DFT results

InUI6 (R-3) / r2SCAN+U / n-type DOS effective mass 2.9 m_e / effective density of states in the conduction band at 300 K 1.2e+20 per cm³ / ΔE to next CB (same spin) 0.15 eV / valence-band hole effective mass 13 m_e / valence band DOS mass 13 m_e / effective valence band density of states (300 K) 1.2e+21 per cm³
Cd4MnSeS4 (I-4) / r2SCAN+rVV10 / ΔE_hull 13 meV per atom / atomization energy per atom 3.20 eV atom⁻¹ / ρ 4.75 g/cm³
ScMgIn2 (Cmcm) / r²SCAN / unscreened free-carrier plasma energy ħω_p 4.22 eV / minimum Drude plasma frequency over polarization directions 4.06 eV / lowest volume plasmon energy Ep 12.28 eV / quasi-static Q_LSPR (−ε1/ε2) at 633 nm 0.15 / solar-weighted absorptance of an optically thick sample 39 % / T_lum (film thickness 10 nm) 20 %
CsLiFe2I8 (P-3) / r2SCAN+U+rVV10 shifted to the HSE06 gap / refractive index in the long-wavelength limit 2.16 / ε∞ 4.69 / 589 nm refractive index 2.50 / birefringence Δn at long wavelengths 0.015 / birefringence at 589 nm 0.026 / energy at which direct absorption first reaches 1 per micrometre 2.34 eV
CuRhBr6 (C2/m) / HSE / maximum absolute site-projected moment within Cu spheres 0.54 Bohr magnetons / maximum absolute site-projected moment within Br spheres 0.26 Bohr magnetons / maximum absolute site-projected moment within Rh spheres 0.16 Bohr magnetons
CrPt2Zn (I4/mmm) / r²SCAN / net magnetic moment μ 0.00 μB/atom
Pa2ZrSe6 (C2/m) / r2SCAN+rVV10 / magnitude of the Pa spin magnetic moment with spin-orbit coupling 0.77 Bohr magnetons
Ti3MnRh4 (P4/mmm) / r²SCAN / volume 14.6 Å³/atom
AcFeCoSi2 (I-4m2) / r²SCAN / volume 17.9 Å³/atom
K3CuCd2F9 (C2/m) / r2SCAN+U / Vzz at the Cu nucleus 28.4 ×10²¹ V/m² / electric field gradient asymmetry η at the copper nucleus 0.01 / modulus of the copper nuclear quadrupole coupling e²Qq/h 151 MHz / highest nuclear quadrupole resonance frequency of copper 75.6 MHz / Vzz at the Cd nucleus 3.23 ×10²¹ V/m² / electric field gradient asymmetry η at the cadmium nucleus 0.50
NiCu3 (Pmmm) / r²SCAN / N(EF) 0.48 per eV per atom
Y3Se2 (R-3m) / r2SCAN+rVV10 / mean Bader charge on yttrium atoms 1.08 e / mean Bader charge on selenium atoms -1.62 e